Q: What does r²SCAN+rVV10 give for rutile TiO2 with 1 Al for Ti and 1 F for O in 8 formula units (lowest arrangement found, (101) film clamped to the lattice of RuO2, space group P1) (remark: not checked against measurements; for one orientation of the dopants)?
A: The strain energy E_strain relative to the zero-stress cell is 9.6 meV per formula unit, the mean in-plane stress (positive for tension) is -3.7 GPa, the in-plane strain imposed via the basal lattice parameter (positive = tensile) is -2.29 % and the c-parameter misfit strain imposed on the film plane (+ tensile, − compressive) is 5.54 %.

Q: What does DFT-PBEsol give for TiO2 in the anatase structure (epitaxial (001) film, -2% in-plane biaxial strain, I41/amd symmetry) (remark: not checked against measurements)?
A: The strain energy E_strain relative to the zero-stress cell is 23.5 meV per formula unit and the mean in-plane stress (positive for tension) is -5.4 GPa.

Q: What does r²SCAN+rVV10 give for TiO2 with a rutile-type crystal structure ((100) film at 25% of the full misfit strain on IrO2, space group P42/mnm) (remark: not checked against measurements; its symmetry isn't settled)?
A: The strain energy E_strain relative to the zero-stress cell is 12.2 meV per formula unit, the mean in-plane stress (positive for tension) is 3.4 GPa, the in-plane strain imposed via the basal lattice parameter (positive = tensile) is -0.60 % and the c-parameter misfit strain imposed on the film plane (+ tensile, − compressive) is 1.78 %.

Q: What does r²SCAN+rVV10 give for rutile TiO2 with 1 Si for Ti in 8 formula units ((001) film at +2% biaxial strain, space group C2) (remark: not checked against measurements)?
A: The strain energy E_strain relative to the zero-stress cell is 23.0 meV per formula unit and the mean in-plane stress (positive for tension) is 5.0 GPa.

Task: estimate the DFT (LDA) result for TiO2:Al (rutile, 2 Al_Ti + 1 V_O in 16 f.u.) (lowest-energy arrangement considered, (101) film with in-plane lattice parameters fixed to those of RuO2, SG P1) (remark: not checked against measurements; the rutile cell can't hold a distortion that may lower it; for one orientation of the dopants).
Answer: strain energy E_strain relative to the zero-stress cell 9.3 meV per formula unit, mean in-plane stress (positive for tension) -3.6 GPa, in-plane strain imposed via the basal lattice parameter (positive = tensile) -2.33 % and c-parameter misfit strain imposed on the film plane (+ tensile, − compressive) 5.67 %

Q: What does DFT-PBEsol give for perovskite LaScO3 ((111) film at -2% biaxial strain, space group P21/c) (remark: not checked against measurements)?
A: The strain energy E_strain relative to the zero-stress cell is 39.7 meV per formula unit and the mean in-plane stress (positive for tension) is -5.6 GPa.

Q: What does r²SCAN+rVV10 give for TiO2 with a rutile-type crystal structure ((110) film strained 25% of the way to the lattice of RhO2, space group Ima2) (remark: not checked against measurements; its symmetry isn't settled)?
A: The strain energy E_strain relative to the zero-stress cell is 5.4 meV per formula unit, the mean in-plane stress (positive for tension) is 1.5 GPa, the in-plane strain imposed via the basal lattice parameter (positive = tensile) is -0.61 % and the c-parameter misfit strain imposed on the film plane (+ tensile, − compressive) is 1.14 %.

Q: What does DFT (LDA) give for perovskite LaAlO3 ((001) film at 0% biaxial strain, space group P-1) (remark: not checked against measurements; its symmetry isn't settled)?
A: The strain energy E_strain relative to the zero-stress cell is 0.4 meV per formula unit and the mean in-plane stress (positive for tension) is 0.3 GPa.

Task: estimate the DFT (LDA) result for perovskite SrZrO3 ((111) film at -2% biaxial strain, space group P21/c) (remark: not checked against measurements).
Answer: strain energy E_strain relative to the zero-stress cell 45.8 meV per formula unit and mean in-plane stress (positive for tension) -6.0 GPa

Q: What does r²SCAN+rVV10 give for BaZrO3 perovskite (epitaxial (111) film, +2% in-plane biaxial strain, R-3c symmetry) (remark: not checked against measurements)?
A: The strain energy E_strain relative to the zero-stress cell is 56.0 meV per formula unit and the mean in-plane stress (positive for tension) is 6.0 GPa.

Q: What does r²SCAN+rVV10 give for CaTiO3 perovskite (Pnma phase, (111) film biaxially strained by 0%) (remark: not checked against measurements; its symmetry isn't settled)?
A: The strain energy E_strain relative to the zero-stress cell is 2.3 meV per formula unit and the mean in-plane stress (positive for tension) is 0.9 GPa.

Task: estimate the DFT (LDA) result for silicon-alloyed rutile TiO2 containing 1 Si in place of Ti per 8 formula units (coherent (110) epilayer on RuO2 substrate, SG P1) (remark: not checked against measurements; for one orientation of the dopants).
Answer: strain energy E_strain relative to the zero-stress cell 126.7 meV per formula unit, mean in-plane stress (positive for tension) 11.2 GPa, in-plane strain imposed via the basal lattice parameter (positive = tensile) -1.69 % and c-parameter misfit strain imposed on the film plane (+ tensile, − compressive) 6.31 %

Q: What does DFT-PBEsol give for the 4-formula-unit SrTiO3 perovskite supercell with 3 Ba substituted for Sr (lowest arrangement found, (001) film at +1% biaxial strain, space group Pmm2) (remark: not checked against measurements; for one orientation of the dopants)?
A: The strain energy E_strain relative to the zero-stress cell is 4.0 meV per formula unit and the mean in-plane stress (positive for tension) is 1.2 GPa.

Q: What does r²SCAN+rVV10 give for perovskite SrSnO3 ((001) film at 0% biaxial strain, space group Pnma) (remark: not checked against measurements)?
A: The strain energy E_strain relative to the zero-stress cell is 0.0 meV per formula unit and the mean in-plane stress (positive for tension) is 0.1 GPa.

Q: What does r²SCAN+rVV10 give for SrTiO3 perovskite ((110) film clamped to the lattice of LaNiO3, space group Imm2) (remark: not checked against measurements)?
A: The strain energy E_strain relative to the zero-stress cell is 72.6 meV per formula unit, the mean in-plane stress (positive for tension) is -9.0 GPa and the biaxial misfit strain (+ tensile, − compressive) is -2.35 %.

Q: What does r²SCAN+rVV10 give for anatase-type TiO2 with Sn occupying 1 of the Ti sites in 8 formula units (epitaxial (001) film, -2% in-plane biaxial strain, P-42m symmetry) (remark: not checked against measurements; its symmetry isn't settled)?
A: The strain energy E_strain relative to the zero-stress cell is 25.4 meV per formula unit and the mean in-plane stress (positive for tension) is -5.8 GPa.

Q: What does r²SCAN+rVV10 give for TiO2:Ga (rutile, 2 Ga_Ti + 1 V_O in 8 f.u.) (lowest-energy arrangement considered, (101) film with in-plane lattice parameters fixed to those of IrO2, SG P1) (remark: not checked against measurements; for one orientation of the dopants)?
A: The strain energy E_strain relative to the zero-stress cell is 7.5 meV per formula unit, the mean in-plane stress (positive for tension) is -2.8 GPa, the in-plane strain imposed via the basal lattice parameter (positive = tensile) is -2.33 % and the c-parameter misfit strain imposed on the film plane (+ tensile, − compressive) is 6.29 %.

Q: What does r²SCAN+rVV10 give for the Ruddlesden-Popper phase Ca3Ti2O7 ((001) film at -2% biaxial strain, space group Cmc21) (remark: not checked against measurements)?
A: The strain energy E_strain relative to the zero-stress cell is 80.1 meV per formula unit and the mean in-plane stress (positive for tension) is -4.4 GPa.

Task: estimate the r²SCAN+rVV10 result for Al-doped rutile TiO2 with 1 Al replacing Ti and 1 interstitial H per 8 formula units (lowest-energy config. found, (110) film, ε_biaxial = +2%, SG P1) (remark: not checked against measurements).
Answer: strain energy E_strain relative to the zero-stress cell 34.8 meV per formula unit and mean in-plane stress (positive for tension) 8.2 GPa

Task: estimate the r²SCAN+rVV10 result for the Ruddlesden-Popper phase Ba2HfO4 (epitaxial (001) film, 0% in-plane biaxial strain, I4/mmm symmetry) (remark: not checked against measurements).
Answer: strain energy E_strain relative to the zero-stress cell 0.0 meV per formula unit and mean in-plane stress (positive for tension) 0.0 GPa

Q: What does DFT-PBEsol give for rutile TiO2 with 2 Al for Ti and 1 O vacancy in 8 formula units (lowest arrangement found, (101) film at +2% biaxial strain, space group P1) (remark: not checked against measurements)?
A: The strain energy E_strain relative to the zero-stress cell is 22.2 meV per formula unit and the mean in-plane stress (positive for tension) is 5.6 GPa.

Q: What does r²SCAN+rVV10 give for rutile TiO2 with 1 Ti replaced by Al and 1 by Ta in a supercell of 8 formula units (epitaxial (001) film at a biaxial strain of +2%, most stable of the arrangements tested, Cm phase) (remark: not checked against measurements)?
A: The strain energy E_strain relative to the zero-stress cell is 27.6 meV per formula unit and the mean in-plane stress (positive for tension) is 6.7 GPa.

Task: estimate the r²SCAN+rVV10 result for the 4-formula-unit SrTiO3 perovskite supercell with 1 Hf substituted for Ti ((111)-oriented film under +2% biaxial strain, space group P1) (remark: not checked against measurements; for one orientation of the dopants).
Answer: strain energy E_strain relative to the zero-stress cell 46.7 meV per formula unit and mean in-plane stress (positive for tension) 5.9 GPa

Q: What does DFT-PBEsol give for the Ruddlesden-Popper phase Ca2HfO4 (Pbca (No. 61), (001) film strained biaxially by -2%) (remark: not checked against measurements)?
A: The strain energy E_strain relative to the zero-stress cell is 64.0 meV per formula unit and the mean in-plane stress (positive for tension) is -4.6 GPa.